[optB88-vdW//rev-vdW-DF2] (CH3)2NNH2 adsorbed on the (111) face of rhodium with an existing adlayer of 1.9 acac/nm², 1.57 nm² cell, acac: acetylacetonate (remark: the same calculation in rev-vdW-DF2 missed its lab check on clean surfaces; the clean surface's cell may differ in width): adsorption energy difference from the bare surface (positive if weaker) = -0.12 eV
[optB88-vdW//rev-vdW-DF2] CHOH(ads) on Ru(0001) at a preadsorbed dmpd coverage of 1.3 nm⁻², 1.59 nm² cell, dmpd: 2,4-dimethylpentadienyl (remark: the same calculation in rev-vdW-DF2 missed its lab check on clean surfaces; an adsorbed state may be short-lived; the clean surface's cell may differ in width): adsorption energy difference from the bare surface (positive if weaker) = 0.17 eV
[optB88-vdW//rev-vdW-DF2] atomic O adsorbed on Mo(321) precovered with 1.8 acac per nm², 1.67 nm² cell, acac: acetylacetonate (remark: the same calculation in rev-vdW-DF2 missed its lab check on clean surfaces; the layer has a lower arrangement that the search missed; the clean surface's cell may differ in width): adsorption energy difference from the bare surface (positive if weaker) = -0.12 eV
[optB88-vdW//rev-vdW-DF2] H2O on MeCp-covered Ir(111) (MeCp coverage 1.9 nm⁻²), surface cell area 1.61 nm² (remark: the same calculation in rev-vdW-DF2 missed its lab check on clean surfaces; the clean surface's cell may differ in width; it binds differently on the clean surface): adsorption energy difference from the bare surface (positive if weaker) = 0.06 eV
[RPBE//rev-vdW-DF2] SiH3SiH2 adsorbed on the Cp-precovered, Co/Si-terminated CoSi(100) surface (1.9 Cp/nm²), surface cell area 1.56 nm² (remark: the same calculation in rev-vdW-DF2 missed its lab check on clean surfaces; the clean surface's cell may differ in width): adsorption energy difference from the bare surface (positive if weaker) = 0.14 eV
[RPBE//rev-vdW-DF2] SiH4 on CH3O-covered, Si-terminated TaSi2(10-12) (CH3O coverage 7.9 nm⁻²), surface cell area 1.53 nm² (remark: the same calculation in rev-vdW-DF2 missed its lab check on clean surfaces; the surface itself rearranges; the layer rearranges into a lower form than its reference; an adsorbed state may be short-lived; it may split as it lands; the layer has a lower arrangement that the search missed; the search may have missed a lower arrangement of the layer; may include a further rebuilding of the surface; the clean surface was searched harder than the layer; it binds differently on the clean surface): adsorption energy difference from the bare surface (positive if weaker) = 0.31 eV